Calculated properties

a mean-field microkinetic model on optB88-vdW//rev-vdW-DF2 (worse than guessing on published processes) run on thermally activated ALD of NiSi on Ni/Si-terminated NiSi(111) with Ni[MeC(NMe)2]2 in the first half-cycle and SiH2I2 in the second, doses: 10 Pa for 2 s then 100 Pa for 10 s, with 5 s purges, Me-amd: N,N'-dimethylacetamidinate (remark: this model missed its lab check; growth from the precursor alone may be false; the precursor already loosens a ligand as it lands; the model has no sink for the precursor's carbon, so any that stays limits growth; no growth of NiSi, with solid Si3N4 favoured; that may be false, as this functional puts deposition too far uphill) finished: net Ni growth per cycle (100 °C) = 0.15 atoms/nm², net Si growth per cycle (100 °C) = 0.12 atoms/nm²
G₀W₀@r2SCAN + r2SCAN+rVV10 relaxation energies run on rhombohedral MoS2, Gd_Mo defect (remark: the carriers may be the host's own; not converged with the cell's size; not checked against measurements; 4f levels left out) finished: transition level above valence band (-1/-2) = 0.77 eV
binary-encounter-Bethe (BEB) theory on G0W0 levels//ωB97X-D3(BJ) run on gaseous SiFBrI2, name: bromofluorodiiodosilane (remark: not checked against measurements) finished: total electron-impact ionization cross section at 100 eV = 16.8 Å², total electron-impact ionization cross section at 200 eV = 12.6 Å², total electron-impact ionization cross section at 500 eV = 7.13 Å², total electron-impact ionization cross section at 1000 eV = 4.25 Å²
binary-encounter-Bethe (BEB) theory on G0W0 levels//ωB97X-D3(BJ) run on gaseous Te(NCO)2, name: bis(isocyanato)tellurium (remark: not checked against measurements) finished: electron energy at the peak of the ionization cross section = 80 eV
r2SCAN+rVV10 run on polar o-Hf0.5Zr0.5O2 with 6.25% of the cations replaced by Ba and 3.12% of the O sites left vacant as compensation, clamped to the polar phase's (001) plane at 0% biaxial strain, in its own lowest orientation, one quasi-random Hf15Zr15Ba2O62 cell finished: effective coordination number of O = 3.2, mean bond length of O = 2.133 Å
harmonic transition-state theory on rev-vdW-DF2 run on reaction Al(CH3)3* → Al(CH3)2* + CH3* on Al-terminated RuAl(100) precovered with 1.9 chd per nm², 1.61 nm² cell, chd: 1,3-cyclohexadiene (remark: this method missed its lab check on clean surfaces' barriers; the program warned about an electronic state) finished: log10 of the backward rate constant in s⁻¹ (300 °C, per site at unit coverages) = 7.0
HSE06 run on zircon (ZrSiO4), N_O defect, net spin 0 μB at charge +5 and 1 μB at charge +4, in a metastable form at charge +4 (remark: it has rearranged away from the named sites; the same atoms are lower as another defect; an unsure charge correction) finished: transition level above valence band (+5/+4) = 2.18 eV, transition level below conduction band (+5/+4) = 4.28 eV
r2SCAN run on GaP (F-43m) with O on 1.56% of the P sites (3.9×10²⁰ cm⁻³), periodic array of neutral dopants, at the undoped r2SCAN lattice, no spin-orbit coupling (remark: not checked against measurements) finished: shift of the valence band edge on doping (aligned at the host's cores) = -0.033 eV, spectral weight kept by the valence band edge = 96 %, share of the valence band edge on O = 0.4 %, shift of the conduction band edge on doping (aligned at the host's cores) = 0.028 eV, spectral weight kept by the conduction band edge = 96 %, share of the conduction band edge on O = 0.1 %
r2SCAN+rVV10//rev-vdW-DF2 run on reaction Zr(CH3O)(MeCp)(CH3)* → Zr(MeCp)(CH3)* + CH3O* on Al-terminated D023-ZrAl3(110) (remark: this method puts whole depositions too far uphill) finished: reaction energy (each species adsorbed separately) = -0.28 eV
HSE06 on r2SCAN geometries run on extra Ni atom in borosilicate glass with four B to 15 Si, charge +1, Fermi level at mid-gap, mean over cells' lowest sites (remark: not checked against measurements; the glass is a bond-switching model) finished: solution energy (against a free Ni atom) = -1.97 eV
ωB97M-V with measured sublimation enthalpies run on reaction Co(acac)2(g) + 1.269 Al(CH3)3(g) → Co(s) + 1.269 Al(acac)(CH3)2(g) + 0.6538 CHCCHCO(g) + 0.4038 CO2(g) + 1.904 CH4(g), acac: acetylacetonate (remark: this method missed its lab check) finished: reaction enthalpy at 298 K = -1.47 eV
HSE06 ΔSCF on r2SCAN+rVV10 geometries run on non-crystalline HfO2 carrying 6.7 fluorine atoms per nm² of surface, S atom (bonded to 2 H, and to Hf of the surface) of intact adsorbed H2S, coverage 0.84 per nm² (remark: its lab check passed, but had no case like this; one small patch, and a learned potential made the glass; the surface is metastable, as it has a lower form) finished: core-level S 2p3/2 binding energy (from the vacuum level of the adsorbate-free surface, calibrated to one measured line) = 170.49 eV
LDA run on NaTaO3 with the perovskite structure, (111) film at 0% biaxial strain, space group Pnma, pseudocubic axes a ≤ b ≤ c, single domain at 0 K and fixed strain (remark: the same calculation in r2SCAN+rVV10 missed its lab check; functionals give different space groups; the soft mode is very sensitive to the pseudopotentials) finished: permittivity between fields of ±1 MV/cm (normal to the film) = 99.9, polarization induced by 1 MV/cm (normal to the film) = 8.75 μC/cm², energy density stored at 1 MV/cm (normal to the film) = 4.23 J/cm³
r2SCAN run on W diffusion along the coincidence interface between Ru (0001) and the N-terminated (111) face of TiN, matched at 16:13 surface cells, rotated by 13.9°, TiN strained by 0.3% and 0.3% (remark: this method missed its lab check; an idealized interface) finished: segregation energy from its most stable site in bulk Ru (negative if bound) = -0.87 eV
harmonic transition-state theory on optB88-vdW//rev-vdW-DF2 run on Mo(CH2CHCHCH2)2* dissociation into Mo(CH2CHCHCH2)* and CH2CHCHCH2* on Mo(110) (remark: the same calculation in rev-vdW-DF2 missed its lab check on barriers; the barrier may be too low, as DFT didn't follow the whole path; the barrier may be far too high, as the path may not begin at the reactant's lowest pose) finished: log10 of the forward rate constant in s⁻¹ (200 °C) = 4.8, log10 of the forward rate constant in s⁻¹ (300 °C) = 6.2, log10 of the forward rate constant in s⁻¹ (400 °C) = 7.2, log10 of the backward rate constant in s⁻¹ (300 °C, per site at unit coverages) = 5.7
DD-RSH-CAM run on YAl3N4 in Cm, Ag on Al's site, an ordered alloy, on the 2a site with 4 N neighbours at a mean 1.96 Å finished: distance from the Ag atom to its nearest neighbour, N (charge -1) = 2.26 Å, displacement of the Ag atom from the lattice site (charge -1) = 0.15 Å, distance from the Ag atom to its nearest neighbour, N (charge -2) = 2.30 Å, displacement of the Ag atom from the lattice site (charge -2) = 0.12 Å
PBEsol ΔSCF on r2SCAN+rVV10 geometries run on AlN(10-10), with one F on each top Al and one H on each top N, surface Al atom (bonded to 3 N, and to Cl of the adsorbate; 1.5 Å below the adsorbate-free surface's top heavy atom) beside reacted SiH2Cl2 (split into ClFH2Si (with F from the slab, with no bond to the surface) and Cl (on Al)), coverage 1.08 per nm² (remark: its lab check passed, but had no case like this; its calibration, in a metal, may not carry over; other products may be lower) finished: core-level Al 2p3/2 binding energy (from the vacuum level of the adsorbate-free surface, calibrated to one measured line) = 80.14 eV
r2SCAN+rVV10 run on (2×1)-O on W(110), 0.5 ML, threefold hollow adsorption, gain peak (mostly the C-H stretch of CH3 bonded to N; the lower in wavenumber of 2 such) in the infrared difference spectrum (after less before, reacting groups only, field normal to the surface, 20 cm-1 line width) of the step SiMe3(NMe2) → SiMe3* + NMe2*, 1.1 nm² cell (remark: such values missed their lab check in r2SCAN+rVV10; the product may have lower forms) finished: harmonic wavenumber = 2785 cm-1
r2SCAN+rVV10 run on amorphous SiO2 with 4.1 OH/nm², band of the Si-O stretch of OH bonded to Si (the 3rd highest in wavenumber of 3 such; one mode per cell) at the reacting site before the step O-H* + O-SiMe2(NMe2)* → (O)2SiMe2* + HNMe2 (earlier: SiMe2(NMe2)2 binds at O-H and loses NMe2 as HNMe2), 1.5 nm² cell (remark: such values missed their lab check in r2SCAN+rVV10; one small patch, and a learned potential made the glass) finished: harmonic wavenumber = 935 cm-1, harmonic wavenumber with D in place of H = 927 cm-1
HSE06 run on rhombohedral YOF in R-3m, Cr_Y defect (remark: this method missed its lab check on levels) finished: zero phonon line (hole capture at charge -1) = 3.66 eV, relaxation energy (hole capture at charge -1) = 1.99 eV, mean phonon energy (hole capture at charge -1) = 51 meV, lower bound on the Huang Rhys factor (hole capture at charge -1) = 38.7, classical barrier to nonradiative capture (hole capture at charge -1) = 0.35 eV, emission peak if radiative (hole capture at charge -1) = 1.67 eV
r2SCAN run on beta-Ga2O3, nearest-neighbor Al_Ga–Si_Ga pair, charge +1, at a 6-fold site of Ga and a 4-fold site of Ga, Cs symmetry, atom: the defect's Al, with 6 O as neighbours finished: single-atom (Einstein) wavenumber (stiffest axis, with all other atoms held) = 448 cm-1, single-atom (Einstein) wavenumber (middle axis, with all other atoms held) = 406 cm-1, single-atom (Einstein) wavenumber (softest axis, with all other atoms held) = 392 cm-1
r2SCAN+rVV10//rev-vdW-DF2 run on decomposition of the AlH adsorbate to Al and H adatoms on nickel (111) (remark: the same calculation in rev-vdW-DF2 missed its lab check; the saddle is mainly another motion than the bond's breaking) finished: activation barrier from the adsorbed reactant = 0.71 eV
CCSD(T)//ωB97X-D3(BJ) run on gas-phase dissociative ionization e⁻ + CuCp(NH3) → CuCp⁺ + NH3 + 2 e⁻ (remark: not checked against measurements) finished: thermochemical threshold energy at 0 K = 9.21 eV
B3LYP-D4/C-PCM run on the third transition state in the aqueous cleavage of the Si-O bond of SiF3-OAl(OH)3⁻ (a cluster model of a silicate of Al) by F⁻, 3 further explicit waters, etchant at 1 mol/L, associative path; at this point: 2 H transfers (remark: continuum solvation is poor at so high a charge) finished: Si-O distance (bond to the leaving group) = 1.757 Å, magnitude of the imaginary frequency = 986 cm-1